hybrid DFT (HSE06) run on tetragonal Rb2Hg3Te4 (P42/mcm) finished: theoretical band gap = 0.91 eV
DFT (r2SCAN) run on orthorhombic Pa2Sc2ZrPt5 (Cmcm), nonmagnetic calculation finished: theoretical band gap = 0.00 eV
r2SCANh run on tetragonal ZnCN2 (I-42d) finished: theoretical band gap = 4.23 eV
DFT (r2SCAN) run on ZnFe2TcO6 (R-3) finished: theoretical band gap = 1.04 eV